Computed values

(011) Ni2Pb3Bi4 surface in Pmn21, No. 31, spin polarization neglected; DFT-r2SCAN; specific surface energy: 0.2 J/m^2
(011) Ba2HfTe4 surface in Pbam, No. 55; r2SCAN+rVV10; specific surface energy: 0.4 J/m^2
gamma-MoC in P-6m2, (10-11) surface; DFT (LDA); specific surface energy: 3.9 J/m^2
(201) TiW7 surface in P4/mmm, No. 123; DFT-r2SCAN; specific surface energy: 3.7 J/m^2
(11-20) Fe6Al7 surface in R-3m, No. 166; DFT-r2SCAN; specific surface energy: 1.8 J/m^2
(101) Ba3Mg2Sc2As2O5 surface in I4/mmm, No. 139; DFT-r2SCAN; specific surface energy: 0.9 J/m^2
(101) chalcopyrite-type ZnSiP2 surface; DFT-r2SCAN; specific surface energy: 1.1 J/m^2
(10-10) Lu2TaS6 surface in P-31m, No. 162; r2SCAN+D4; specific surface energy: 0.4 J/m^2
(010) Rh2Ge3Te3 surface in P-1, No. 2; r2SCAN+rVV10 (remark: perhaps lowered by a distortion); specific surface energy: 0.7 J/m^2
(101) Nd2NiSn surface in Cmcm, No. 63, spin polarization neglected; DFT-PBEsol; specific surface energy: 0.9 J/m^2
(130) Sc3O4 surface in Cmcm, No. 63; DFT-r2SCAN; specific surface energy: 1.3 J/m^2
(101) LiBaPd surface in Pnma, No. 62; DFT-r2SCAN; specific surface energy: 0.5 J/m^2
(011) NaGaO2 surface in Pna21, No. 33; DFT-r2SCAN; specific surface energy: 1.2 J/m^2
(001) BaZn2P2 surface in I4/mmm, No. 139; DFT-r2SCAN; specific surface energy: 0.6 J/m^2
(100) TiSi8N12 surface in P21/m, No. 11; DFT-r2SCAN; specific surface energy: 2.4 J/m^2
(110) Y8AuIn7O24 surface in P-1, No. 2; DFT-r2SCAN; specific surface energy: 1.2 J/m^2